The (101) surface of Ti2Te (I4/mmm) (13.0 Å film) was studied in r²SCAN, where its E_surf equals 1.69 J/m². 21R-silicon carbide (R3m) was studied in mTASK, where its theoretical max. energy gap near EF equals 2.596 eV and its theoretical HOMO-LUMO gap equals 2.596 eV. Measurements on it find a band gap of 2.86 eV (21R, exciton energy gap, at 4.2 or 6 K). The (110) surface of ZnIrScY (F-43m) (t_film = 4.7 Å) was studied in GGA-PBEsol, where its E_vac − EF equals 3.15 eV. Within DFT-LDA, a Cd-for-Al substitution in Al4CuNi3 (Im-3m) (1/16 substitution) (remark: doubtful: it includes the strain energy of another functional's geometry) is found to have an energy of substitution of 1.52 eV. Within v2-sregTM, the (100) surface of SnMg2SrSi (I4mm) (t_film = 6.9 Å) is found to have an E_vac − EF of 3.75 eV. Within r²SCAN, a neutral vacancy on the Mg sublattice in Rh3Mg3Ge (R-3m) (relative to the pure elements, supercell of 28 atoms) is found to have an E_form of 2.47 eV. A neutral Hf vacancy (site 1 of 3) in Hf6C5 (R-3m) (33-atom cell, C-rich) was studied in GGA-PBEsol, where its E_form equals 2.22 eV. Within r²SCAN+SOC, the (110) surface of TaNbMo2 (P4/mmm) (9.0 Å film) is found to have an E_surf of 2.80 J/m².